Computed values

Ru6CoAu (space group Pm-3) / r2SCAN meta-GGA (remark: doubtful) / net spin moment 0.28 Bohr magnetons per atom